formula  symmetry  method  elastic Debye temperature θ_D [K]
RuSbS  P21/c  GGA-PBEsol  440.9
Cu2HgSiSTe3  #8  PET-OMat-S (machine-learned potential)  214.3
La2Co5PtAl4  #65  PET-OMat-S (machine-learned potential)  379.1
LuGaNb2O8  Cm  MACE-MPA-0 (machine-learned potential)  398.6
K2MgZnF6  #225  DFT-LDA  499.3
In3GaAlN5  #160  GGA-PBEsol  454.1
CsRb3Au2Bi2  #6  GGA-PBEsol  90.26
Mg3Zn4Te7  #160  GGA-PBEsol  199.7
Ca2RuIrGaSi  Pmm2  HSE  331.2
PtPdSn  #12  GGA-PBEsol  219.8
ScPbIO6  #149  GGA-PBEsol  339.9
CaMg3H4N4  P2  SOGGA  526.7
ScIn2YN4  #12  GGA-PBEsol  529.7
ordered WSi0.5Ge1.5  #38  HSE  526.9
La2AsSe  #123  r²SCAN  280.8
SrPdNi  #74  GGA-PBEsol  278.6
ZnSn5  Cmmm  GGA-PBEsol  139.1
InGa3P2As2  P-4m2  GGA-PBEsol  338.1
ordered Sn0.5Si0.5O2  #13  GGA-PBEsol  704.7
Sr2CaF6  Immm  GGA-PBEsol  399.4
CuScTe2  #122  GGA-PBEsol  122.9
Sc3Ga2Al2N7  #166  GGA-PBEsol  854.0
Pd2Cd5Au  #65  PET-MAD-S 1.6 (machine-learned potential)  180.7
TiMo3B4  #25  GGA-PBEsol  800.6
Ni2TaAl3  #65  GGA-PBEsol  446.6
MgSc2SnN4  #121  HSE12s  500.3
CuAgBi2O4  #12  DFT-LDA  204.2
NaLiSn2Br6  #146  GGA-PBEsol  119.7
Sr6AgN  #12  HSE  158.5
ScIr2RhB2  #65  GGA-PBEsol  444.1
MgCdSSe  #186  GGA-PBEsol  226.8
SrCa2As2  #164  GGA-PBEsol  264.4